Computed values

The (111) surface of MnRhSb (F-43m) (ending in Sb over Rh) was studied in DFT (r2SCAN), where its work function equals 4.70 eV.
The (010) surface of Pt3Cd (Cmmm) (ending in PtCd over 2 Pt) was studied in DFT (r2SCAN), where its work function equals 4.77 eV.
Within DFT (r2SCAN), the (211) face of CaY3In2 (Pmma) (YIn-terminated, with CaY beneath) is found to have a work function of 3.37 eV.
Within DFT (r2SCAN), the (100) face of Zr2CuSb3 (P-4m2) (terminated by half a plane of ZrSb2, with ZrCuSb beneath) is found to have a work function of 4.40 eV.